Crystal & Space group & Method & Heat of formation [eV/atom] \\
\hline
Ti2CuAs3 & P-4m2, No. 115 & DFT-LDA & -0.6 \\
AlGa5InSb7 & R3m, No. 160 & r2SCAN+SOC & -0.2 \\
AlTiSr2O6 & Fm-3m, No. 225 & DFT-LDA & -3.5 \\
Zn7Sb & P-6m2, No. 187 & r2SCAN+SOC & 0.2 \\
Sn2Sc2Y2N & I4/mmm, No. 139 & r2SCAN meta-GGA & -1.3 \\
Bi3GaSe3Te3 & Pm, No. 6 & r2SCAN+rVV10 & -0.3 \\
HgCdSTe & Cm, No. 8 & PET-OMat-S (machine-learned potential) & -0.3 \\
HgZn2AsI3 & Pm, No. 6 & BEEF-vdW & -0.5 \\
AlGaSc2N4 & P4mm, No. 99 & DFT-LDA & -1.6 \\
Al3PtIr2Ti3 & P-62m, No. 189 & DFT-LDA & -0.9 \\
InGaO3 & Pcca & r2SCAN meta-GGA & -1.9 \\
ZrTaN2 & Pmc21, No. 26 & r2SCAN meta-GGA & -1.2 \\